Simulation summary

P hopping along Si⁰-Si¹⁺-O at a thick Si(001)/SiO2 interface, model D (entry 38: Si-Si 2.33 Å, Si-O-Si 145°) at -3.0% strain was studied in HSE06 (CP2K, on a learned potential's structure), where its defect formation energy relative to the atom in c-Si equals 2.85 eV and its energy after the jump minus energy before equals -0.428 eV. Within r2SCAN (CP2K, on a learned potential's structure), silicon diffusion via Si³⁺–Si³⁺–O in model B of the Si(001)/SiO2 interface (entry 3, d(Si–Si) = 2.26 Å, ∠Si–O–Si = 128°) is found to have a defect formation energy relative to the atom in c-Si of 4.40 eV and a diffusion barrier of 1.89 eV.